Task: estimate the r2SCAN+rVV10 result for TlI (space group Cmcm).
Answer: density 7.20 g/cm³, energy above competing phases -172 meV/atom and cohesive energy 2.63 eV/atom
As measured, TlI (Cmcm) has a density of 7.07 g/cm³ (α, rhombic, 293 K) and a cohesive energy of 2.1 eV per atom.

Task: estimate the DFT-r2SCAN result for NbVB4 (space group Immm).
Answer: density 6.01 g/cm³, energy above competing phases 33 meV/atom, cohesive energy 6.71 eV/atom and states at Fermi level 0.29 per eV per atom

Task: estimate the DFT-r2SCAN result for SrZnPH (space group P3m1).
Answer: density 4.41 g/cm³, energy above competing phases -76 meV/atom and cohesive energy 3.09 eV/atom

Q: What does DFT-r2SCAN give for the Cs-Ag-Pb compound CsAgPb3 (space group I4mm)?
A: The density is 8.43 g/cm³, the energy above competing phases is 55 meV/atom, the cohesive energy is 2.56 eV/atom and the states at Fermi level is 0.51 per eV per atom.

Q: What does DFT-r2SCAN give for samarium pyrogermanate (Sm2Ge2O7) (space group P21/c)?
A: The density is 6.56 g/cm³ and the energy above competing phases is 22 meV/atom.

Task: estimate the DFT-r2SCAN result for ordered Na0.2Li0.8 (space group I4/m).
Answer: density 0.69 g/cm³, cohesive energy 1.45 eV/atom and states at Fermi level 0.45 per eV per atom

Task: estimate the r2SCAN+rVV10 result for Zr2Ir (space group I4/mcm).
Answer: density 10.29 g/cm³, energy above competing phases 29 meV/atom, cohesive energy 7.23 eV/atom and states at Fermi level 1.01 per eV per atom

Task: estimate the r2SCAN+rVV10 result for CsSiBr3 (space group R3m).
Answer: density 3.87 g/cm³ and cohesive energy 3.14 eV/atom

Task: estimate the DFT (LDA) result for 1T-PdSe2 (space group P-3m1).
Answer: density 7.83 g/cm³ and states at Fermi level 0.42 per eV per atom
Experimentally, PdSe2 (distorted pyrite-type orthorhombic, Pbca) has a density of 6.77 g/cm³.

Q: What does r2SCAN+D4 give for demicheleite-(I) (bismuth sulfide iodide)?
A: The density is 6.48 g/cm³ and the energy above competing phases is -15 meV/atom.
Measurements on it find a density of 6.75 g/cm³ (paraelectric phase I, X-ray density).

Task: estimate the r2SCAN+rVV10 result for Pb4MnSe5 (space group R-3m).
Answer: density 7.86 g/cm³, energy above competing phases 38 meV/atom and cohesive energy 3.62 eV/atom

Task: estimate the DFT-r2SCAN result for AlB2-type HfB2 (space group P6/mmm).
Answer: density 11.21 g/cm³, energy above competing phases -271 meV/atom, cohesive energy 7.32 eV/atom and states at Fermi level 0.09 per eV per atom
When it is measured, the density is 11.2 g/cm³ (hexagonal, theoretical density) and the cohesive energy is 494 kcal/mol (derived from formation enthalpy at 298 K).

Q: What does DFT-r2SCAN give for the Ca-Pd compound Ca5Pd2 (space group C2/c)?
A: The density is 3.26 g/cm³, the energy above competing phases is -4 meV/atom, the cohesive energy is 3.14 eV/atom and the states at Fermi level is 0.57 per eV per atom.

Q: What does r2SCAN+rVV10 give for Mg2AlTaO6 (space group R3)?
A: The density is 5.78 g/cm³ and the cohesive energy is 6.45 eV/atom.

Task: estimate the r2SCAN+rVV10 result for YHfSb (space group P4/nmm).
Answer: density 8.70 g/cm³, cohesive energy 5.48 eV/atom and states at Fermi level 0.781 per eV per atom

Q: What does DFT-r2SCAN give for Zr2Si2SbTe (space group P4mm)?
A: The density is 6.53 g/cm³, the energy above competing phases is 47 meV/atom, the cohesive energy is 4.98 eV/atom and the states at Fermi level is 0.28 per eV per atom.

Q: What does r2SCAN+rVV10 give for PdTeSe (space group Cc)?
A: The density is 7.68 g/cm³, the energy above competing phases is 0 meV/atom, the cohesive energy is 3.55 eV/atom and the states at Fermi level is 0.23 per eV per atom.

Q: What does DFT-r2SCAN give for the Pt-Cu-Ga compound Pt3CuGa8 (space group Pm-3m)?
A: The density is 9.84 g/cm³, the energy above competing phases is 6 meV/atom, the cohesive energy is 4.13 eV/atom and the states at Fermi level is 0.34 per eV per atom.

Task: estimate the r2SCAN+rVV10 result for cesium bisulfate (CsHSO4) (space group P21/m).
Answer: density 3.53 g/cm³, energy above competing phases 10 meV/atom and cohesive energy 4.22 eV/atom
As measured, CsHSO4 (P21/c) has a density of 3.352 g/cm³ (289 K).

Task: estimate the optB86b-vdW result for platinum ditelluride (PtTe2) (space group P-3m1).
Answer: density 9.96 g/cm³, energy above competing phases -73 meV/atom and states at Fermi level 0.46 per eV per atom
As measured, it has a density of 10.16 g/cm³ (moncheite).

Task: estimate the DFT-r2SCAN result for Li6SrSi4 (space group R-3c).
Answer: density 1.99 g/cm³, cohesive energy 2.95 eV/atom and states at Fermi level 0.044 per eV per atom

Task: estimate the DFT-r2SCAN result for the Li-Cu-Sn compound LiCuSn (space group F-43m).
Answer: density 5.71 g/cm³, cohesive energy 3.04 eV/atom and states at Fermi level 0.403 per eV per atom

Task: estimate the DFT-r2SCAN result for TbPd2P2 (terbium palladium phosphide) (space group P4/nmm).
Answer: density 8.48 g/cm³, energy above competing phases 87 meV/atom and states at Fermi level 0.28 per eV per atom

Task: estimate the DFT-r2SCAN result for CeOsPN (space group P4/nmm).
Answer: density 9.80 g/cm³, energy above competing phases 297 meV/atom, cohesive energy 5.95 eV/atom and states at Fermi level 0.88 per eV per atom

Q: What does DFT-r2SCAN give for the Pt-In-Al compound Pt3In2Al (space group P6/mmm)?
A: The density is 11.87 g/cm³, the energy above competing phases is 151 meV/atom, the cohesive energy is 4.87 eV/atom and the states at Fermi level is 0.21 per eV per atom.

Task: estimate the DFT-r2SCAN result for Na2SrHgSb2 (space group Pmc21).
Answer: density 5.42 g/cm³, energy above competing phases -25 meV/atom and cohesive energy 2.30 eV/atom

Q: What does DFT-r2SCAN give for BeCoF6 (beryllium cobalt fluoride) (space group R-3)?
A: The density is 4.06 g/cm³ and the cohesive energy is 4.07 eV/atom.

Q: What does DFT-r2SCAN give for the Gd-Ag-In compound GdAg2In (space group Fm-3m)?
A: The density is 9.47 g/cm³, the energy above competing phases is -17 meV/atom, the cohesive energy is 3.42 eV/atom and the states at Fermi level is 0.33 per eV per atom.

Q: What does r2SCAN+U give for layered perovskite potassium tetrafluoronickelate?
A: The density is 3.37 g/cm³ and the energy above competing phases is -7 meV/atom.

Q: What does DFT-r2SCAN give for BaBeBP2 (space group Pmc21)?
A: The density is 3.24 g/cm³, the energy above competing phases is 265 meV/atom, the cohesive energy is 4.30 eV/atom and the states at Fermi level is 0.34 per eV per atom.

Task: estimate the DFT-r2SCAN result for Be7SiN6 (space group P31m) (no spin).
Answer: density 2.77 g/cm³ and cohesive energy 5.52 eV/atom

Q: What does r2SCAN+rVV10 give for Hg3InSe4Br (space group P1)?
A: The density is 6.98 g/cm³, the energy above competing phases is 39 meV/atom and the cohesive energy is 2.32 eV/atom.